Q: What does PBEsol give for a neutral vacant Se site (Va_Se) (site 1 of 3) in Cs2GeSe4 in P-1, No. 2 (pure-element reservoirs, 28-atom supercell)?
A: The formation energy is 1.15 eV.

Q: What does PBEsol give for a neutral vacant Fe site (Va_Fe) (site 4 of 5) in intermetallic Fe5Co5PtNi in Imm2, No. 44 (pure-element reservoirs, 24-atom supercell)?
A: The formation energy is 1.84 eV.

Q: What does r²SCAN+rVV10 give for a neutral Sb-on-Ag antisite in Pd6AgSb in P4/mmm (32-atom cell, from the pure elements) (remark: doubtful: it includes the strain energy of another functional's geometry)?
A: The formation energy is -1.68 eV.

Q: What does PET-OMAD-S (machine-learned potential) give for a neutral vacant Se site (Va_Se) in Pb7S5Se2 in R-3m, No. 166 (pure-element reservoirs, 42-atom supercell)?
A: The formation energy is 2.11 eV.

Task: estimate the HSE06 result for neutral H in an interstitial position (H_i) in ordered Rb0.8K0.2I in Immm, No. 71 (pure-element reservoirs, 30-atom supercell).
Answer: formation energy 2.22 eV

Task: estimate the PET-MAD-S 1.6 (machine-learned potential) result for a neutral Sb-on-In antisite in a sheet of InSbSe3 (35-atom cell, from the pure elements).
Answer: formation energy 0.91 eV

Task: estimate the PBEsol result for a neutral vacant Al site (Va_Al) (site 2 of 2) in intermetallic HfZr12Al3 in P4/mmm, No. 123 (pure-element reservoirs, 32-atom supercell).
Answer: formation energy 3.45 eV

Task: estimate the PBEsol result for a neutral vacant Sr site (Va_Sr) (12-fold site) in strontium niobium oxide (Sr4Nb3O10) in I4/mmm, No. 139 (pure-element reservoirs, 34-atom supercell).
Answer: formation energy 2.16 eV

Task: estimate the SevenNet-l3i5 (machine-learned potential) result for neutral interstitial Ag (Ag_i) in intermetallic AuAg12Sn6 in R-3, No. 148 (pure-element reservoirs, 38-atom supercell).
Answer: formation energy -0.14 eV

Task: estimate the r2SCAN result for a neutral vacant Ga site (Va_Ga) in intermetallic Hf2Cu3Ga in Fmmm, No. 69 (pure-element reservoirs, 36-atom supercell).
Answer: formation energy 2.31 eV

Task: estimate the HSE06 result for a neutral Ir-on-Zr antisite (Ir_Zr) in zirconium iridium platinum silicide (Zr2Ir3PtSi4) in P-4m2, No. 115 (pure-element reservoirs, 40-atom supercell) (remark: doubtful: it includes the strain energy of another functional's geometry).
Answer: formation energy 3.97 eV

Q: What does SevenNet-0 (machine-learned potential) give for a neutral Sn vacancy in CsSnF2Br in Cm (35-atom cell, from the pure elements)?
A: The formation energy is 1.01 eV.